DFT results

- NiTeSe (P3m1, trigonal), (112̄0) surface plane, t_film = 3.7 Å: WC (remark: doubtful: the result may owe much to the strain of another method's geometry) VBM depth below vacuum 4.67 eV
- PdNb₂S₆ (C2/m, monoclinic): DFT-LDA (remark: doubtful: it includes the strain energy of another functional's geometry) formation energy from the elements -0.96 eV atom⁻¹